{"formula": "MgTe2", "sg": "Pnnm", "case": "(010) surface, 10.6 Å film", "xc": "r2SCAN meta-GGA", "surface energy [J/m²]": 0.33}
{"formula": "Lu₂SnGeO₇", "sg": "Imma", "xc": "r2SCAN meta-GGA", "onset of strong absorption (10 per μm) [eV]": 5.310, "reflectance at 589 nm [%]": 11.73, "refractive index at 589 nm": 2.042, "extinction coefficient at 589 nm": 0.000, "refractive index at 193 nm": 2.454, "extinction coefficient at 193 nm": 0.352}
{"formula": "PbSn₂SSe₂ (110) surface", "sg": "I4/mmm", "case": "11.8 Å film", "xc": "HSE06 hybrid DFT", "electron affinity [eV]": 3.29}
{"formula": "Hf₂GaN", "sg": "R3m", "xc": "PET-MAD-S 1.6 (machine-learned potential)", "lowest optical phonon at the zone centre (negative if imaginary) [cm⁻¹]": 99.34}
{"formula": "Sr₄Sb₂N (100) surface", "sg": "I4/mmm", "case": "5.0 Å film", "xc": "HISS", "computed band gap [eV]": 0.00}
{"formula": "VWSn (110) surface", "sg": "I4/mmm", "case": "4.5 Å film", "xc": "WC", "work function [eV]": 4.43}
{"formula": "Lu2CCl2", "sg": "R-3m", "xc": "TM", "computed band gap [eV]": 0.90}
{"formula": "ZrNb₃C₃ (112̄0) surface", "sg": "R3m", "case": "4.7 Å film", "xc": "HISS", "work function [eV]": 3.37}
{"formula": "platinum (101̄1) surface", "sg": "P6₃/mmc", "case": "8.6 Å film", "xc": "HSE06 hybrid DFT", "density of states within about 0.4 eV of the Fermi level [states/eV per atom]": 0.919}
{"formula": "SrMg₂Zn₂In₂ (112̄0) surface", "sg": "R3̄m", "case": "4.6 Å film", "xc": "r2SCAN meta-GGA", "surface energy [J/m²]": 0.69}
{"formula": "CrGeO₄ (110) surface", "sg": "I4₁md", "case": "4.4 Å film", "xc": "HSE06 hybrid DFT", "electron affinity [eV]": 6.07}
{"formula": "YCuSi", "sg": "P6₃/mmc", "xc": "HSE06 hybrid DFT", "density of states within about 0.4 eV of the Fermi level [states/eV per atom]": 0.264}